First-principles data

Within PBEsol, the (10-10) surface of VMoC2 (P-3m1) (7.4 Å film) is found to have a surface energy σ of 2.3 J/m2. The (010) surface of ScAsTe (Pnma) (7.8 Å film) was studied in r2SCAN, where its ⟨dNN⟩ equals 2.654 Å, its slab thickness d between the centres of the outermost atoms equals 6.491 Å and its shortest interatomic distance equals 2.441 Å.